DFT results

We ran r2SCAN-D4//PBE0-D3(BJ) on the gas-phase reaction Ti(NEtMe)4 → TiH(NEtMe)3 + MeN=CHMe (remark: not checked against measurements) and found that its reaction enthalpy at 298 K is 173.7 kJ/mol.

When the gas-phase reaction HF + SiH3OSiOSiH3 → SiHF(OSiH3)2 (second reactant: a molecular model of a twofold Si, which is a silylene; surface modeled: silica) is calculated with CCSD(T)//ωB97X-D3(BJ) (remark: not checked against measurements), the enthalpy of reaction at 298 K is -302.7 kJ/mol.

When the gas-phase reaction PH2(NEtMe) → PH3 + MeN=CHMe is calculated with r2SCAN-D4//PBE0-D3(BJ) (remark: not checked against measurements), the reaction enthalpy at 298 K is 54.9 kJ/mol.

We ran RPBE//PBE0-D3(BJ) on the gas-phase reaction CH3CH(OH)CH2NCH2 → CH3CH(CH2)OH + CH2N (remark: not checked against measurements) and found that its reaction enthalpy at 298 K is 271.4 kJ/mol.

When the gas-phase reaction WO2Br2 → WO2Br + Br is calculated with PBE0-D3(BJ) (remark: not checked against measurements), the reaction enthalpy at 298 K is 381.9 kJ/mol and the ΔS_reaction (T = 298 K, P = 1 bar) is 150 J/(mol K).

When the gas-phase reaction Ti(OiPr)4 + H2S → Ti(OiPr)3(SH) + iPrOH is calculated with r2SCAN-D4//PBE0-D3(BJ) (remark: not checked against measurements), the reaction enthalpy at 298 K is 32.7 kJ/mol.

When the gas-phase reaction CH3C(CH2)OH → CH3C(CH2)O + H is calculated with RPBE//PBE0-D3(BJ), the reaction enthalpy at 298 K is 320.1 kJ/mol.

When the gas-phase reaction Se(iBu)2 → SeH(iBu) + Me2C=CH2 is calculated with CCSD(T)//PBE0-D3(BJ) (remark: not checked against measurements), the reaction enthalpy at 298 K is 76.2 kJ/mol.

We ran PBE0-D3(BJ) on the gas-phase reaction ZrBr3 → ZrBr2 + Br (remark: not checked against measurements; a ground state's spin is unsure) and found that its reaction enthalpy at 298 K is 438.6 kJ/mol and its ΔS_reaction (T = 298 K, P = 1 bar) is 136 J/(mol K).

We ran PW6B95-D3(BJ)//ωB97X-D3(BJ) on the gas-phase reaction Hf(CH3O)3Cp + SiF(OH)(OSiH3)2 → Hf(OSiF(OSiH3)2)(CH3O)3 + CpH (second reactant: a molecular model of a silanol beside a fluoride; surface modeled: silica) (remark: not checked against measurements) and found that its enthalpy of reaction at 298 K is -23.6 kJ/mol.

We ran ωB97M-V//PBE0-D3(BJ) on the gas-phase reaction SeH(SH) → Se + H2S (remark: not checked against measurements) and found that its reaction enthalpy at 298 K is 162.7 kJ/mol, its ΔG (298 K, 1 bar) is 131 kJ/mol, its ΔG (500 K, 1 bar) is 110 kJ/mol and its ΔG (700 K, 1 bar) is 88 kJ/mol.

We ran r2SCAN-D4//PBE0-D3(BJ) on the gas-phase reaction HfCp2Me2 + H2O → HfCp2Me(OH) + CH4 (remark: not checked against measurements) and found that its reaction enthalpy at 298 K is -162.0 kJ/mol.

When the gas-phase reaction Al(CH3O)Cl2 → AlHCl2 + HCHO is calculated with PBE0-D3(BJ) (remark: not checked against measurements), the reaction enthalpy at 298 K is 218.0 kJ/mol and the ΔS_reaction (T = 298 K, P = 1 bar) is 144 J/(mol K).

We ran CCSD(T)//PBE0-D3(BJ) on the gas-phase reaction GeH3(NMe2) → GeH2 + HNMe2 (remark: not checked against measurements) and found that its reaction enthalpy at 298 K is 150.6 kJ/mol.

We ran ωB97M-V//ωB97X-D3(BJ) on the gas-phase reaction RuO4 + Si(NH2)(OSiH3)3 → RuO3(NHSi(OSiH3)3)(OH) (second reactant: a molecular model of an amino group on oxide; surface modeled: silicon oxynitride) (remark: not checked against measurements; a species has a lower, rearranged form) and found that its enthalpy of reaction at 298 K is 101.5 kJ/mol, its ΔG_rxn (100 °C, 1 bar) is 172.9 kJ/mol, its ΔG_rxn (200 °C, 1 bar) is 192.2 kJ/mol, its ΔG_rxn (300 °C, 1 bar) is 211.2 kJ/mol and its ΔG_rxn (400 °C, 1 bar) is 230.0 kJ/mol.

We ran CCSD(T)//PBE0-D3(BJ) on the gas-phase reaction MoCp(allyl)(CO)2 + H2 → Mo(allyl)H(CO)2 + CpH (remark: not checked against measurements) and found that its reaction enthalpy at 298 K is 302.3 kJ/mol.

When the gas-phase reaction SiBr2(CH3)2 → SiBr(CH2)(CH3) + HBr is calculated with RPBE//PBE0-D3(BJ) (remark: not checked against measurements), the reaction enthalpy at 298 K is 283.9 kJ/mol.

We ran optB88-vdW//PBE0-D3(BJ) on the gas-phase reaction MoH2Cp2 → MoH2Cp + Cp (remark: not checked against measurements; a ground state's spin is unsure) and found that its reaction enthalpy at 298 K is 495.9 kJ/mol.

We ran RPBE//PBE0-D3(BJ) on the gas-phase reaction SiHBr3 → SiHBr2 + Br (remark: not checked against measurements) and found that its reaction enthalpy at 298 K is 333.8 kJ/mol.

We ran ωB97M-V//ωB97X-D3(BJ) on gas-phase SiH2Cl2 activation by Ir(CH2CHCH2)(CO)2 through oxidative addition to yield IrH(CH2CHCH2)(SiHCl2)(CO)2 (remark: this method missed its lab check on transition metals' reaction enthalpies) and found that its enthalpy of reaction at 298 K is -107.6 kJ/mol, its ΔG_rxn (100 °C, 1 bar) is -42.1 kJ/mol, its ΔG_rxn (200 °C, 1 bar) is -23.9 kJ/mol, its ΔG_rxn (300 °C, 1 bar) is -5.8 kJ/mol and its ΔG_rxn (400 °C, 1 bar) is 12.2 kJ/mol.

We ran CCSD(T)//PBE0-D3(BJ) on the gas-phase reaction Hf(MeCp)2Me(OMe) + HF → Hf(MeCp)2F(OMe) + CH4 and found that its reaction enthalpy at 298 K is -207.3 kJ/mol.

When the gas-phase ligand exchange Ni(CH2CHCH2)Cp + AlCl3 → NiCpCl + Al(CH2CHCH2)Cl2 is calculated with r2SCAN-D4//ωB97X-D3(BJ) (remark: not checked against measurements), the enthalpy of reaction at 298 K is 98.8 kJ/mol.

When the gas-phase reaction Rh(MeCp)(cod) + H2 → RhH(cod) + MeCpH (cod: 1,5-cyclooctadiene) is calculated with PBE0-D3(BJ) (remark: not checked against measurements), the reaction enthalpy at 298 K is 203.0 kJ/mol and the entropy of reaction, ΔS_rxn (T = 298 K, P = 1 bar) is 78 J/(mol K).

When the gas-phase reaction RuO4 + SiH(OSiH3)3 → RuH(O)3(OSi(OSiH3)3) (second reactant: a molecular model of a hydride; surface modeled: silica) is calculated with r2SCAN-D4//ωB97X-D3(BJ) (remark: not checked against measurements; a species has a lower, rearranged form), the enthalpy of reaction at 298 K is -37.5 kJ/mol.